Calculated properties

Formula & Space group & Case & Theory & Remark & Result \\
\hline
α-quartz SiO2 & P3221 & C on O's site next to interstitial Cu, net spin 0 μB at charge +3 and 1 μB at charge +2, in a metastable form at charge +2 & DD-r2SCAN & the same atoms are lower as another defect; a lower electronic state was found; the pair isn't bound at some charges; an unsure charge correction; such values missed their lab check & vertical luminescence energy for conduction-band electron capture, initial defect charge +3 6.05 eV; vertical optical ionization energy, electron to the conduction band, initial charge state +2 9.68 eV; vertical emission energy for radiative hole capture at charge state +2 0.90 eV; vertical valence-band-to-defect transition energy, initial charge +3 4.53 eV \\
a Si dangling bond (backed by two Si and one O) with added CH3 near the interface of SiO2 on Si0.75Ge0.25(001) strained to Si & - & 0.8 Å into the Si0.75Ge0.25 from interface 2 & HISS & one site in one model; the site was built around H, so may be tight; a lower structure may be missing; its depth differs with its charge; not checked against measurements & E$_b$ (positive if bound) relative to an isolated CH$_3$ radical at fixed charge 0 1.77 eV; binding energy (bound if positive) w.r.t. the free CH$_3$ radical, p-type limit with E$_F$ at the VBM of Si$_{0.75}$Ge$_{0.25}$ 1.35 eV; E$_b$ relative to an isolated CH$_3$ radical (positive if bound), E$_F$ at midgap of Si$_{0.75}$Ge$_{0.25}$ 1.77 eV; binding energy (positive if bound) relative to a free CH$_3$ radical, Fermi level at the CBM of Si$_{0.75}$Ge$_{0.25}$ 1.77 eV \\
an As vacancy near the interface of pseudomorphic Al0.25Ga0.75As on GaAs(001) & - & 7.8 Å into the Al0.25Ga0.75As from interface 2, at a site bonded to 1 Al + 3 Ga & hybrid DFT (HSE06) & one site in one model; a metastable level; not converged with the cell's size; this method missed its lab check; includes rebonding & vertical trap level above E$_V$ of GaAs, charge state -1 → -2 1.60 eV; lattice relaxation energy following the vertical -1 → -2 transition 0.45 eV; vertical trap level above E$_V$ of GaAs, charge state -2 → -1 0.71 eV; lattice relaxation energy following the vertical -2 → -1 transition 0.44 eV; offset ΔQ of the potential energy minima in the configuration coordinate diagram, -1/-2 11.0 amu^½ Å \\
F loss from WF$_6$* to give WF$_5$* and F* on the Si-terminated (112) facet of tetragonal-phase WSi$_2$ already carrying 18.5 W adatoms per nm² & - & A = 1.24 nm² & optB88-vdW//rev-vdW-DF2 & the same calculation in rev-vdW-DF2 missed its lab check on clean surfaces' barriers; an adsorbed state may be short-lived; it may split as it lands; the layer is metastable; only an estimate, as no saddle converged & E$_{TS}$ − E$_{IS}$, with the adsorbed reactant as initial state 0.03 eV \\
cubic cobalt monosilicide & P2$_1$3 & V_Co–B complex, boron with 3 Co and 4 Si in its coordination shell & DFT (r2SCAN) & not checked against measurements & E$_b$ of interstitial B to the vacancy (no ZPE, E$_b$ > 0 for attraction) 0.43 eV; interstitial B–vacancy binding energy including zero-point energy (positive = attractive) 0.48 eV \\
WF6 adsorbed on AlN(0001), with three F for every four top Al atoms & - & coverage 1.00 per nm², intact & r2SCAN+rVV10 & the slab has an unscreened polarization field; a bond of the surface opens & deformation energy of the surface 1.28 eV; adsorbate distortion energy 2.56 eV; adsorbate-slab interaction energy, excluding deformation energies -6.16 eV; nonlocal vdW term of the adsorption energy -0.37 eV \\
hexafluoroacetylacetone (enol) adsorbed on GaN(0001), with OH on three in four of the top Ga atoms and H2O on the rest & - & coverage 0.95 per nm², intact & RPBE-D3//r2SCAN+rVV10 & not checked against measurements; the slab has an unscreened polarization field; the surface is metastable, as it has a lower form; at best metastable, as a reacted form is lower in r2SCAN+rVV10 & adsorption energy, defined as E(adsorbate/surface) − E(surface) − E(free adsorbate) -0.47 eV \\
α-aluminum oxide & - & Ir in an interstitial position (Ir$_{\mathrm{i}}$), charge 0, spin 1/2, about C1 symmetry, nucleus: O with 3 Al at 1.81 to 1.98 Å and 1 Ir at 2.05 Å, 2.05 Å from the atom with the most spin & DD-PBE0 on HSE06 geometries & this charge is never the stable one & ¹⁷O Fermi contact term -27.4 MHz; ¹⁷O dipolar hyperfine coupling T (A∥ = a$_{iso}$ + 2T) -9.77 MHz; ¹⁷O nuclear quadrupole coupling e²Qq/h 2.68 MHz; ∫(ρ↑ − ρ↓) dV over the atom's Voronoi cell 0.059 electrons \\
TiSi2 & Cmcm & Mg on Ti's site, rich limits set by the pure elements or spontaneous vacancies, ignoring other compounds & PBEsol on r2SCAN geometries & not checked against measurements & defect formation energy of dissolved Mg, Ti-rich chemical potentials, bulk Mg reference 3.04 eV; defect formation energy of dissolved Mg, Si-rich chemical potentials, bulk Mg reference 1.03 eV \\
(2×1)-O on Mo(110), 0.5 ML, threefold hollow adsorption & - & gain peak (mostly the scissor of NH2 bonded to Mo and N) in the infrared difference spectrum (after less before, reacting groups only, field normal to the surface, 20 cm-1 line width) of the step N2H4 → NHNH2* + H* (N2H4 dissociates at a bond to H), simulation cell of 1.1 nm² & r2SCAN+rVV10 & such values missed their lab check in r2SCAN+rVV10; the product may have lower forms & harmonic frequency ω 1607 cm^-1 \\
Ru(0001) (clean) & - & band of the Si-F stretch of F bonded to Si (mixed with the Si-F stretch of F bonded to Ru and Si; the lower in wavenumber of 2 such; one mode per cell) at the reacting site before the step F* + SiF3* → SiF4 (earlier: SiF4 dissociates at its bond to F), simulation cell of 1.0 nm² & DFT (PBEsol) & not checked against measurements & IR intensity per cell with the field normal to the surface 6.2 km/mol \\
cubic rhodium metal & Fm-3m & randomly distributed substitutional Zn on Rh sites, N$_{defects}$/N$_{sites}$ = 12.0/100 & DFT (PBEsol) & - & DOS at E$_F$ 1.2 states/(eV atom) \\
SrF$_2$(111) surface & - & reaction Sr* + 2 F* + 2 iPrOH(g) → Sr vacancy + Sr(OiPr)2(g) + 2 HF(g) at a top Sr atom (originally bonded to 7 F), cell area 1.29 nm² & RPBE//r2SCAN+rVV10 & r2SCAN+rVV10 missed its lab check on which materials etch & overall reaction energy per atom removed 6.52 eV \\
silicon & - & pair made of substitutional S and substitutional Sn (S$_{\mathrm{Si}}$–Sn$_{\mathrm{Si}}$), charge +1, spin 1/2, about C3v symmetry, nucleus: Si with 4 Si at 2.35 to 2.36 Å, 8.12 Å from the atom with the most spin, mean of 3 alike & r2SCAN on HSE06 geometries & probably depends on the cell's size & ∫(ρ↑ − ρ↓) dV over the atom's Voronoi cell 0.004 electrons \\
the gas-phase oxidative addition Cu(acac) + H2O → CuH(acac)(OH) & - & acac: acetylacetonate & transition-state theory with Eckart tunneling on PW6B95-D3(BJ)//ωB97X-D3(BJ) & the same calculation in ωB97M-V missed its lab check on rates; in ωB97M-V at 300 °C it's limited by the product's own Gibbs energy, so only an upper bound; a species has a lower, rearranged form; may be far slower at low pressure & log10 of the high-pressure-limit rate constant (cm³ molecule⁻¹ s⁻¹) at 100 °C -28.8; log10 of the high-pressure-limit rate constant (cm³ molecule⁻¹ s⁻¹) at 200 °C -25.6; log10 of the high-pressure-limit rate constant (cm³ molecule⁻¹ s⁻¹) at 300 °C -23.4; log10 of the high-pressure-limit rate constant (cm³ molecule⁻¹ s⁻¹) at 400 °C -21.8 \\
As-doped GaN (P63mc, 2.78% of N sites substituted, 1.2×10²¹ cm⁻³) & - & periodic charge-neutral doping, pristine r2SCAN lattice constants, SOC not included & HSE06 on r2SCAN geometries & not checked against measurements & number of free carriers per dopant atom in the host bands 0.00; calculated undoped host band gap 3.199 eV; calculated energy gap between the highest occupied and lowest unoccupied bands of the doped cell on the k-point mesh 2.625 eV \\
the third intermediate in the aqueous cleavage of the Si-O bond of SiF-O at a corner of the prism Si6O9, on the edge between its two triangles, whose other corners bear H (a cluster model of SiO2) by HF2⁻ & - & 3 further explicit waters, etchant at 1 mol/L, associative path; at this point: adduct & B3LYP-D4/C-PCM & - & Si–O(leaving group) distance 2.054 Å \\
beta-gallium(III) oxide & C2/m & pair made of an In-for-Ga substitution and an O vacancy (In$_{\mathrm{Ga}}$–V$_{\mathrm{O}}$), ground-state configuration in each charge state & DFT (r2SCAN) & the pair may not be bound; its two charges lie on unlike sites or axes; not checked against measurements & E(2+/0) - E$_{VBM}$ 1.66 eV; d(E$_T$ − E$_V$)/dp, +2/0 level -26 meV/GPa; pressure coefficient of the (+2/0) transition level relative to the conduction band, as depth below the CBM 71 meV/GPa \\
the reaction Ir(EtCp)(CO)2* → Ir(CO)2* + (EtCp)* on Ir(111) precovered with 5.6 NH per nm² & - & 1.61 nm² cell & harmonic transition-state theory on RPBE//rev-vdW-DF2 & the layer rearranges into a higher form than its reference, and a lower one may exist; an adsorbate's ring lies on the surface, and has nearly left its metal; the layer has a lower arrangement that the search missed; the barrier may be too high, as the path starts above the reactants' lowest state; the search may have missed a lower arrangement of the layer; no saddle, and the path may rise further; may be too fast, as any rise to the separated fragments isn't counted & log10 of the forward rate constant in s⁻¹ at 200 °C 6.9; log10 of the forward rate constant in s⁻¹ at 300 °C 8.0; log10 of the forward rate constant in s⁻¹ at 400 °C 8.8 \\
orthorhombic antimony triselenide & Pnma & Cr in an interstitial position (Cr$_{\mathrm{i}}$) & r2SCAN+rVV10 with HSE06 band edges & a lower state may be missing; a further charge may be stable & most positive stable charge state 3 e \\
a single Ir adatom on monolayer WSe2 & - & - & transition-state theory on rev-vdW-DF2 with r2SCAN+rVV10's prefactor & the same calculation in r2SCAN+rVV10 missed its lab check on barriers & single-path hopping rate in the most favorable direction at 25 °C 1.9e-06 s⁻¹; single-path hopping rate in the most favorable direction at 100 °C 0.012 s⁻¹; single-path hopping rate in the most favorable direction at 250 °C 250 s⁻¹; single-path hopping rate in the most favorable direction at 400 °C 63000 s⁻¹ \\
gas-phase dissociative electron attachment e⁻ + Ga(OH)(Me-amd)2 → Ga(Me-amd)2 + OH⁻ & - & Me-amd: N,N'-dimethylacetamidinato & ωB97M-V//ωB97X-D3(BJ) & not checked against measurements & minimum energy thermochemically required for the reaction at 0 K 2.90 eV \\
gaseous ReOF2 & - & name: difluorooxorhenium & binary-encounter-Bethe (BEB) theory on G0W0 levels//ωB97X-D3(BJ) & not checked against measurements & electron-impact TICS at 10 eV 0.0649 Å²; electron-impact TICS at 12 eV 0.413 Å²; electron-impact TICS at 15 eV 0.926 Å²; electron-impact TICS at 20 eV 2.46 Å²; electron-impact TICS at 30 eV 5.04 Å²; electron-impact TICS at 50 eV 7.49 Å² \\
NH$_2$/NH-terminated β-Si$_3$N$_4$(0001) with 6.0 NH$_2$ nm⁻² and 6.0 NH nm⁻² & - & N atom (in a molecule with no bond to the surface; bonded to C and W; one of 2 alike) of intact adsorbed W(NtBu)2(NMe2)2, surface concentration Γ = 0.67 nm⁻² & PBEsol ΔSCF on r2SCAN+rVV10 geometries & not checked against measurements & core-level N 1s binding-energy shift (relative to N bonded to C and W in gaseous W(NtBu)2(NMe2)2) -0.77 eV \\
amorphous In-Ga-Zn oxide (In:Ga:Zn = 1:4:1) & - & O atom (bonded to 2 Ga and 1 Zn; 2.85 Å from the defect) at an O vacancy (charge +2; the missing O was bonded to 2 Ga and 1 Zn; nearest metals Ga at 2.0 Å, Ga at 2.3 Å, Ga at 2.6 Å, Zn at 2.7 Å and In at 3.4 Å) & DFT (r2SCAN) & such values missed their lab check; a learned potential made the glass; includes a lasting rearrangement of the glass & ¹⁷O QCC (C_Q) 5.28 MHz; electric-field-gradient (EFG) asymmetry η 0.09 \\
3C-silicon carbide & F-43m & Ag-for-Si substitution (Ag$_{\mathrm{Si}}$), total magnetic moment 3 μB for q = 0 and 2 μB for q = -1 & hybrid DFT (HSE06) & the spin is unsure; such values missed their lab check & relaxation energy in charge state 0, from the equilibrium geometry of charge state -1 0.25 eV; Huang-Rhys parameter for charge state 0, from the relaxed geometry of charge state -1 3.9; effective vibrational energy ħΩ of the charge 0 state along the 0/-1 configuration coordinate 53 meV; relaxation energy in charge state -1, from the equilibrium geometry of charge state 0 0.26 eV; Huang-Rhys parameter for charge state -1, from the relaxed geometry of charge state 0 3.9; effective vibrational energy ħΩ of the charge -1 state along the 0/-1 configuration coordinate 55 meV \\
a-In–Ga–Zn–O with cation ratio In:Ga:Zn = 4:1:1 & - & O atom (of a hydroxyl; neighbours Ga at 1.98 Å (which has 4 O), Zn at 2.05 Å (4 O), In at 2.23 Å (6 O); H at 1.023 Å; 1.02 Å from the defect) at interstitial H (charge +1; as a hydroxyl; nearest metals Zn at 2.4 Å, Ga at 2.5 Å, In at 2.6 Å, In at 2.8 Å and In at 2.9 Å), convolved with a 1 eV broadening function, energies calibrated on the observed peak of ZnO & r2SCAN with half a core hole & not checked against measurements; a learned potential made the glass & X-ray absorption cross-section σ at O K-edge peak 1 of 3 0.84 Mb; cross section at the 2nd of 3 maxima in the O K-edge NEXAFS 1.05 Mb; photoabsorption cross-section σ at the 3rd of 3 O K-edge peaks 1.23 Mb \\
hydroxylated monoclinic ZrO2(-111), with 4.5 bridging OH per nm² & - & O atom (bonded to C; accepting an H bond from O) of intact adsorbed RuCpEt(CO)2, coverage 0.75 per nm² & r2SCAN ΔSCF on r2SCAN+rVV10 geometries & not checked against measurements & core-level O 1s binding-energy shift (relative to O bonded to C in gaseous RuCpEt(CO)2) -0.27 eV; initial-state part of the O 1s shift (relative to O bonded to C in gaseous RuCpEt(CO)2) 0.83 eV; final-state (screening) part of the O 1s shift (relative to O bonded to C in gaseous RuCpEt(CO)2) -1.10 eV \\
AbC BcA-stacked parallel bilayer of CdI$_2$-structured ZnBr$_2$ on ZrS$_2$ & - & stacking sequence read from the bottom up, capital letters denote anions, lattice-matched by strain & optB86b-vdW & not checked against measurements & VBM relative to the vacuum level above -6.552 eV; conduction band minimum relative to the top vacuum level -5.360 eV \\
reaction AlH(N(CH$_3$)$_2$)2* → AlH(N(CH$_3$)$_2$)* + N(CH$_3$)$_2$* on Al/Ru-terminated RuAl(110) & - & - & rev-vdW-DF2 & - & aluminum-nitrogen distance in the activated complex (bond being broken) 2.25 Å; abs(ν$_{imag}$) at the TS, rigid slab 95 cm^-1; transition-state net Bader charge of the adsorbate 0.16 e; ZPE(TS) − ZPE(reactant state) 0.02 eV \\
wurtzite GaN alloyed with Ca and Zr at 16.7% and 16.7% of the cation sites, respectively & - & (0001) monodomain film, in-plane biaxial strain 0%, a single quasi-random Ga$_{32}$Ca$_8$Zr$_8$N$_{48}$ configuration & DFT (PBEsol) & not checked against measurements & e33 piezoelectric coefficient 1.48 C/m2; e31 piezoelectric coefficient -0.59 C/m2; e15 piezoelectric coefficient -0.30 C/m2; e31,f piezoelectric coefficient of a substrate-clamped film -1.37 C/m2 \\
Ga-Zn-O in the amorphous phase (Ga:Zn at. ratio 1:1) & - & O atom (bonded to 1 Ga and 3 Zn; 3.17 Å from the defect) at an O vacancy (charge 0; the missing O was bonded to 1 Ga and 2 Zn; nearest metals Ga at 1.4 Å, Zn at 1.5 Å, Zn at 1.8 Å, Ga at 3.3 Å and Ga at 3.4 Å) & LAK on r2SCAN geometries & such values missed their lab check; a learned potential made the glass & ¹⁷O QCC (C_Q) -2.21 MHz \\